La5AuTe4 in I4/m; DFT (r2SCAN); ρ_calc: 6.93 g/cm^3; decomposition energy ΔEd (compound minus competing phases): 3 meV per atom; cohesive energy Ec: 4.86 eV/atom; electronic density of states at the Fermi level N(EF): 0.42 per eV per atom
PdPtZn₂ in P4/mmm, no. 123, spin-orbit: if heavy; Ziman's formula (on r²SCAN's electron-phonon coupling, with PBEsol's spin-orbit correction); d ln ρe-ph/dT at T = 300 K (r2SCAN, SOC-corrected where applicable): 0.351 % per K